Computed values

According to r2SCAN meta-GGA, the (001) surface of HfMoAl (Imma) has an E<sub>surf</sub> of 2.5 J m⁻².

According to HSE06 hybrid DFT, SrCu3Sn4O12 (Im-3) has a calculated E<sub>g</sub> (direct) of 3.17 eV, a theoretical density of 6.91 g/cm3 and a ΔE vs. competing phases of 8 meV per atom.